DFT results

scalar-relativistic r2SCAN predicts that a pair of neutral Y and Te atoms in vacuum (head-on approach along the lowest potential curve found, at the stated c.m. energy) (remark: not checked against measurements) has a minimum approach distance at an energy of 1 eV of 2.045 angstrom, a minimum approach distance at an energy of 3 eV of 1.973 angstrom, a minimum approach distance at an energy of 10 eV of 1.809 angstrom, a minimum approach distance at an energy of 30 eV of 1.563 angstrom, a minimum approach distance at an energy of 100 eV of 1.241 angstrom and a minimum approach distance at an energy of 300 eV of 0.957 angstrom.
scalar-relativistic r2SCAN gives a pair of neutral Ga and Kr atoms in vacuum (head-on approach along the lowest potential curve found, at the stated c.m. energy) (remark: not checked against measurements) a minimum approach distance at an energy of 1000 eV of 0.603 angstrom and a minimum approach distance at an energy of 3000 eV of 0.4187 angstrom.
scalar-relativistic MP2 gives a pair of neutral Mo and Ru atoms in vacuum (head-on approach along the lowest potential curve found, at the stated c.m. energy) (remark: not checked against measurements; less sure, as one determinant describes the pair poorly; far from CCSD(T), as second order isn't enough) a minimum approach distance at an energy of 1 eV of 1.563 angstrom, a minimum approach distance at an energy of 3 eV of 1.529 angstrom, a minimum approach distance at an energy of 10 eV of 1.446 angstrom and a minimum approach distance at an energy of 30 eV of 1.312 angstrom.
scalar-relativistic ωB97M-V gives a pair of neutral Br and Tl atoms in vacuum (head-on approach along the lowest potential curve found, at the stated c.m. energy) (remark: not checked against measurements) a minimum approach distance at an energy of 300 eV of 0.957 angstrom, a minimum approach distance at an energy of 1000 eV of 0.710 angstrom and a minimum approach distance at an energy of 3000 eV of 0.518 angstrom.